Simulation summary

thortveitite-type copper diarsenate by GGA-PBE => calculated band gap 0.00 eV
tetragonal TaSbO5 (I4mm, tetragonal) by GGA-PBE => calculated minimum direct energy gap 1.917 eV
orthorhombic ordered GeZr0.5Hf0.5O3 (Amm2, orthorhombic), constrained to the Ge2ZrTiO6 lattice by r²SCAN => mean nearest-neighbour distance 1.929 Å, ⟨d⟩ from the Hf site to its 4 NNs 1.980 Å
orthorhombic ordered AlP0.5As0.25Sb0.25 (Amm2, orthorhombic) by GGA-PBE => hole effective mass (harmonic mean over directions) 0.261 mₑ, Hill-averaged shear modulus G_H 39.33 GPa, Hill-averaged Young's modulus 98.89 GPa, Poisson's ratio ν_H in the Hill approximation 0.257, Vickers hardness (empirical model) 5.939 GPa
tetragonal ordered Hf0.5Ti0.5N (P4/mmm, tetragonal) by r²SCAN (remark: doubtful: it includes the strain energy of another functional's geometry) => heat of formation -1.95 eV per atom
trigonal Cd3Zn3S5Te (P3m1, trigonal) by GGA-PBEsol => a 4.004 Å, lattice constant c 20.10 Å, mass density 4.888 g cm⁻³, mean nearest-neighbour distance 2.419 Å
chalcopyrite ZnGeP2 (I-42d), +0.5% uniaxial strain along [001] by GGA-PBEsol => a 5.417 Å, lattice constant c 10.76 Å, mass density 4.205 g cm⁻³, mean nearest-neighbour distance 2.337 Å, shortest Ge–X distance (X in the first shell) 2.334 Å, d_max from Ge to its first coordination shell 2.334 Å [observed: unstrained ZnGeP2 (chalcopyrite, I-42d): a = 5.463, c = 10.74 Å (298 K), density 4.17 g/cm³]
ScBi2AlO6 (R3) by MACE-MPA-0 (machine-learned potential) (remark: doubtful: it relaxed to a cell whose proportions differ from the given one's by over 8%) => volume 17.7 Å^3/atom